- Zr2PTe2 (P-3m1): r2SCAN+rVV10 net magnetization 0.00 μB per atom
- Mg2RuGe (P63/mmc): r2SCAN meta-GGA spectral width of the hyperbolic region 0.17 eV, chroma in the L*a*b* color space 7, lightness in CIE L*a*b* colour space 75, a* (CIE 1976 L*a*b*) 0.00, colour coordinate b* 7, lowest plasma energy Ep over electric-field directions 3.27 eV
- RbNb(PO4)2 (C2/c): r2SCAN meta-GGA formation enthalpy -2.60 eV atom⁻¹
- ScRh3H5 (P-42m, #111): r2SCAN meta-GGA net magnetization 0.00 μB per atom
- perovskite barium zirconium trisulfide: r2SCAN+rVV10 formation enthalpy -2.16 eV atom⁻¹
- Ir3PtB (P3m1, #156): r2SCAN meta-GGA mass density 19.93 g/cc, cohesive energy 6.67 eV atom⁻¹, DOS at the Fermi level 0.76 per eV per atom
- AlP2 (Pa-3): r2SCAN meta-GGA net magnetization 0.00 μB per atom
- K2GeP2 (Ibam): r2SCAN+rVV10 formation enthalpy -0.49 eV atom⁻¹